Formula  Space group  Case  Theory  Result
Y4N3  #12  rich: N  r²SCAN  E_surf for the lowest-energy termination of the most easily formed face in the N-rich limit 1.31 J/m2
Zn2TaN3  #36  Li interstitial defect  the study of a defect (r2SCAN, against HSE06's band edges, with one trapped carrier's self-interaction removed)  defect formation energy at mid-gap under the most favorable growth conditions 1.32 eV; interstitial E_f at E_F = E_g/2 (elemental chemical potential) -0.20 eV
CaAl2O4  #11  compare: mixture  LDA  calculated LDA band gap 5.07 eV
IrIn (51-1) surface  #12  -  r²SCAN  surface formation energy 1.36 J/m2
In7Te10  #155  K interstitial defect  the study of a defect (r2SCAN+rVV10, against HSE06's band edges)  defect formation energy at mid-gap under the most favorable growth conditions 0.21 eV; interstitial E_f at E_F = E_g/2 (elemental chemical potential) -2.08 eV
CuIn3P2Te2  #115  -  the study of doping limits (r2SCAN, against HSE06's band edges)  depth of the n-type pinning level below the bottom of the conduction band -0.05 eV; p-type pinning energy relative to the VBM 0.09 eV
Mg3Rh2Cu  #65  -  r2SCAN+rVV10  elongation of the crystal's equilibrium form 1.04; degree of flatness of the equilibrium particle shape 1.02; area-weighted mean surface energy from the Wulff construction 1.796 J/m2; formation energy E_f of 5 nm NPs -0.169 eV per atom; Wulff shape sphericity Ψ 0.96
Ti7TaN8  #225  ion: N, by: vacancy, directions: 1  a learned potential (on structures that it relaxed and DFT didn't)  MLIP migration energy for vacancy-mediated N diffusion along the most favorable pathway 3.58 eV
TiIrBe4 (111) surface  #216  -  r²SCAN  energy of hydrogen adsorption with the regularized-restored SCAN (r²SCAN) functional -1.20 eV; energy of nitrogen adsorption with the regularized-restored SCAN (r²SCAN) functional -2.18 eV; hydrogen adsorption energy minus nitrogen adsorption energy with the r2SCAN meta-GGA functional 0.978 eV
CaLa2Se4  #122  -  evGW0 from r2SCAN  smallest direct gap from eigenvalue self-consistent GW0 3.48 eV
Mg5In3  #69  -  r2SCAN+rVV10  calculated band-gap energy 0.00 eV
Mn2Mo3O8  P63mc  neutral Mo vacancy, Mo-rich  r²SCAN  E_f 3.53 eV